DFT results

We ran r2SCAN+rVV10 on La₇BBr₁₂ (No. 148) and found that its occupation n_5d per La atom is 1.9, its VBM-referenced center of mass of the occupied La 5d partial DOS is -3.11 eV, its occupation n_4f per La atom is 0.2, its VBM-referenced center of mass of the occupied La 4f partial DOS is -2.79 eV, its occupation n_2p per B atom is 2.4 and its VBM-referenced center of mass of the occupied B 2p partial DOS is -0.99 eV.
We ran r²SCAN on BiGd₂O₂ (No. 139) and found that its occupation n_6p per Bi atom is 3.7, its normalized first moment of the occupied Bi 6p projected density of states about EF is -1.91 eV, its occupation n_2p per O atom is 4.8 and its normalized first moment of the occupied O 2p projected density of states about EF is -4.73 eV.
When Co₂Si₃P (No. 115) is calculated with r²SCAN, the occupation n_3d per Co atom is 8.1, the normalized first moment of the occupied Co 3d projected density of states about EF is -2.57 eV, the occupation n_3p per Si atom is 2.7, the normalized first moment of the occupied Si 3p projected density of states about EF is -4.99 eV, the occupation n_3p per P atom is 3.5 and the normalized first moment of the occupied P 3p projected density of states about EF is -5.56 eV.
When NiFe₃P₈ (No. 10) is calculated with r²SCAN, the occupation n_3d per Fe atom is 7.0, the normalized first moment of the occupied Fe 3d projected density of states about EF is -2.25 eV, the occupation n_3d per Ni atom is 8.7, the normalized first moment of the occupied Ni 3d projected density of states about EF is -3.39 eV, the occupation n_3p per P atom is 3.4 and the normalized first moment of the occupied P 3p projected density of states about EF is -4.49 eV.
When Rh₃NiLa₂Si₄ (No. 115) is calculated with r²SCAN, the occupation n_4d per Rh atom is 8.4, the normalized first moment of the occupied Rh 4d projected density of states about EF is -3.03 eV, the occupation n_3p per Si atom is 2.8 and the normalized first moment of the occupied Si 3p projected density of states about EF is -3.43 eV.
When YLa₃Cs₄O₈ (No. 166) is calculated with r²SCAN, the occupation n_4d per Y atom is 1.2, the VBM-referenced center of mass of the occupied Y 4d partial DOS is -1.35 eV, the occupation n_2p per O atom is 5.0 and the VBM-referenced center of mass of the occupied O 2p partial DOS is -0.97 eV.
We ran r²SCAN on Rh₅Ti₄Zr (No. 123) and found that its occupation n_4d per Zr atom is 3.0, its normalized first moment of the occupied Zr 4d projected density of states about EF is -2.15 eV, its occupation n_3d per Ti atom is 2.7, its normalized first moment of the occupied Ti 3d projected density of states about EF is -2.99 eV, its occupation n_4d per Rh atom is 8.3 and its normalized first moment of the occupied Rh 4d projected density of states about EF is -3.56 eV.
When Pt₄RhNi₃ (No. 139) is calculated with r²SCAN, the occupation n_3d per Ni atom is 8.7, the normalized first moment of the occupied Ni 3d projected density of states about EF is -2.10 eV, the occupation n_4d per Rh atom is 8.3, the normalized first moment of the occupied Rh 4d projected density of states about EF is -2.66 eV, the occupation n_5d per Pt atom is 9.0 and the normalized first moment of the occupied Pt 5d projected density of states about EF is -3.75 eV.
When C11H11Br2NO5 (P-1) is calculated with r2SCAN+rVV10, the occupation n_2p per N atom is 3.0, the VBM-referenced center of mass of the occupied N 2p partial DOS is -4.99 eV, the occupation n_4p per Br atom is 5.0 and the VBM-referenced center of mass of the occupied Br 4p partial DOS is -2.77 eV.
We ran r²SCAN on Ga₄Sc₃Ge₂ (No. 189) and found that its occupation n_3d per Sc atom is 2.0, its normalized first moment of the occupied Sc 3d projected density of states about EF is -2.09 eV, its occupation n_4s per Ga atom is 1.1, its normalized first moment of the occupied Ga 4s projected density of states about EF is -7.08 eV, its occupation n_4p per Ga atom is 2.2 and its normalized first moment of the occupied Ga 4p projected density of states about EF is -4.25 eV.
We ran r²SCAN on Rh₆Ca₃P₅ (No. 59) and found that its occupation n_4d per Rh atom is 8.4, its normalized first moment of the occupied Rh 4d projected density of states about EF is -3.37 eV, its occupation n_3p per P atom is 3.7 and its normalized first moment of the occupied P 3p projected density of states about EF is -4.71 eV.
We ran r²SCAN on PtRhV (No. 63) and found that its occupation n_3d per V atom is 3.8, its normalized first moment of the occupied V 3d projected density of states about EF is -2.02 eV, its occupation n_4d per Rh atom is 8.2, its normalized first moment of the occupied Rh 4d projected density of states about EF is -3.08 eV, its occupation n_5d per Pt atom is 8.9 and its normalized first moment of the occupied Pt 5d projected density of states about EF is -4.08 eV.
We ran r2SCAN+rVV10 on C4H4Li2O6 (P21/c) and found that its occupation n_1s per H atom is 0.5, its VBM-referenced center of mass of the occupied H 1s partial DOS is -5.76 eV, its occupation n_2p per C atom is 2.2, its VBM-referenced center of mass of the occupied C 2p partial DOS is -5.67 eV, its occupation n_2p per O atom is 4.8 and its VBM-referenced center of mass of the occupied O 2p partial DOS is -3.27 eV.
When KGeON (Pca21) is calculated with r²SCAN, the occupation n_2p per O atom is 5.1, the VBM-referenced center of mass of the occupied O 2p partial DOS is -1.53 eV, the occupation n_2p per N atom is 4.4 and the VBM-referenced center of mass of the occupied N 2p partial DOS is -2.85 eV.
When MgKSb (No. 129) is calculated with r2SCAN+rVV10, the occupation n_3p per K atom is 6.0, the VBM-referenced center of mass of the occupied K 3p partial DOS is -14.54 eV, the occupation n_5s per Sb atom is 1.8, the VBM-referenced center of mass of the occupied Sb 5s partial DOS is -8.42 eV, the occupation n_5p per Sb atom is 4.9 and the VBM-referenced center of mass of the occupied Sb 5p partial DOS is -1.46 eV.
We ran r²SCAN on ErNb6Sn5 (R-3m) and found that its occupation n_5d per Er atom is 2.2, its normalized first moment of the occupied Er 5d projected density of states about EF is -2.14 eV, its occupation n_4d per Nb atom is 4.3, its normalized first moment of the occupied Nb 4d projected density of states about EF is -1.98 eV, its occupation n_5s per Sn atom is 1.3 and its normalized first moment of the occupied Sn 5s projected density of states about EF is -7.80 eV.
When NbCu₂SmSr₂O₈ (No. 140) is calculated with r2SCAN+U, the occupation n_2p per O atom is 5.1 and the VBM-referenced center of mass of the occupied O 2p partial DOS is -2.78 eV.
When La₂BaF₈ (No. 123) is calculated with r²SCAN, the occupation n_2p per F atom is 5.6 and the VBM-referenced center of mass of the occupied F 2p partial DOS is -1.09 eV.
We ran r²SCAN on InNbTi (No. 12) and found that its occupation n_5p per In atom is 2.3 and its normalized first moment of the occupied In 5p projected density of states about EF is -2.71 eV.
We ran r2SCAN+rVV10 on In₃Bi₃S₈ (No. 166) and found that its occupation n_6s per Bi atom is 2.0, its normalized first moment of the occupied Bi 6s projected density of states about EF is -11.44 eV, its occupation n_6p per Bi atom is 2.2, its occupation n_5s per In atom is 1.2, its normalized first moment of the occupied In 5s projected density of states about EF is -6.24 eV and its occupation n_5p per In atom is 1.5.
When In₃Mn₅O₁₂ (No. 1) is calculated with r2SCAN+U, the occupation n_2p per O atom is 5.0 and the normalized first moment of the occupied O 2p projected density of states about EF is -4.28 eV.
We ran r2SCAN+rVV10 on C₁₀H₁₅N₃OS (No. 2) and found that its occupation n_2p per N atom is 3.7, its VBM-referenced center of mass of the occupied N 2p partial DOS is -4.77 eV, its occupation n_3p per S atom is 3.9 and its VBM-referenced center of mass of the occupied S 3p partial DOS is -3.08 eV.
We ran r²SCAN on SnIrMgCa (No. 36) and found that its occupation n_5d per Ir atom is 8.6, its normalized first moment of the occupied Ir 5d projected density of states about EF is -2.24 eV, its occupation n_5s per Sn atom is 1.6, its normalized first moment of the occupied Sn 5s projected density of states about EF is -7.78 eV, its occupation n_5p per Sn atom is 3.5 and its normalized first moment of the occupied Sn 5p projected density of states about EF is -2.89 eV.
When BiGa₄In (No. 191) is calculated with r²SCAN, the occupation n_5s per In atom is 1.4, the normalized first moment of the occupied In 5s projected density of states about EF is -3.97 eV, the occupation n_5p per In atom is 1.3, the normalized first moment of the occupied In 5p projected density of states about EF is -4.00 eV, the occupation n_4s per Ga atom is 1.1 and the normalized first moment of the occupied Ga 4s projected density of states about EF is -6.29 eV.
When C₂₄H₃₀Cd₂N₂O₁₀ (No. 2) is calculated with r2SCAN+rVV10, the occupation n_2p per N atom is 3.9, the VBM-referenced center of mass of the occupied N 2p partial DOS is -4.82 eV, the occupation n_1s per H atom is 0.6, the VBM-referenced center of mass of the occupied H 1s partial DOS is -5.38 eV, the occupation n_4d per Cd atom is 10 and the VBM-referenced center of mass of the occupied Cd 4d partial DOS is -6.52 eV.
When NiAgCs₂Cl₆ (No. 139) is calculated with r2SCAN+U+rVV10, the occupation n_3p per Cl atom is 5.6 and the normalized first moment of the occupied Cl 3p projected density of states about EF is -2.15 eV.
We ran r²SCAN on PdZr₂C (No. 63) and found that its occupation n_4d per Zr atom is 2.8, its normalized first moment of the occupied Zr 4d projected density of states about EF is -2.56 eV, its occupation n_4d per Pd atom is 9.3, its normalized first moment of the occupied Pd 4d projected density of states about EF is -3.28 eV, its occupation n_2p per C atom is 3.3 and its normalized first moment of the occupied C 2p projected density of states about EF is -3.04 eV.
When Rh₂Nb₅Ta (No. 115) is calculated with r²SCAN, the occupation n_5d per Ta atom is 3.9, the normalized first moment of the occupied Ta 5d projected density of states about EF is -2.33 eV, the occupation n_4d per Nb atom is 4.2, the normalized first moment of the occupied Nb 4d projected density of states about EF is -2.31 eV, the occupation n_4d per Rh atom is 8.1 and the normalized first moment of the occupied Rh 4d projected density of states about EF is -3.28 eV.
When NbCoB4 (P6/mmm) is calculated with r²SCAN, the occupation n_4d per Nb atom is 4.1, the normalized first moment of the occupied Nb 4d projected density of states about EF is -4.75 eV, the occupation n_3d per Co atom is 7.9, the normalized first moment of the occupied Co 3d projected density of states about EF is -2.49 eV, the occupation n_2p per B atom is 2.5 and the normalized first moment of the occupied B 2p projected density of states about EF is -6.40 eV.
We ran r2SCAN+rVV10 on CuBa₂AsP (No. 59) and found that its occupation n_4p per As atom is 4.6, its normalized first moment of the occupied As 4p projected density of states about EF is -1.45 eV, its occupation n_3p per P atom is 4.7 and its normalized first moment of the occupied P 3p projected density of states about EF is -1.85 eV.
We ran r²SCAN on Ca2Rh5ZnP2 (P4/mbm) and found that its occupation n_4d per Rh atom is 8.5, its normalized first moment of the occupied Rh 4d projected density of states about EF is -2.86 eV, its occupation n_3d per Zn atom is 10, its normalized first moment of the occupied Zn 3d projected density of states about EF is -7.11 eV, its occupation n_3p per P atom is 3.6 and its normalized first moment of the occupied P 3p projected density of states about EF is -5.59 eV.
When Co₈NbY₃ (No. 160) is calculated with r²SCAN, the occupation n_4d per Y atom is 2.4, the normalized first moment of the occupied Y 4d projected density of states about EF is -2.54 eV, the occupation n_4d per Nb atom is 4.3, the normalized first moment of the occupied Nb 4d projected density of states about EF is -2.48 eV, the occupation n_3d per Co atom is 7.8 and the normalized first moment of the occupied Co 3d projected density of states about EF is -2.29 eV.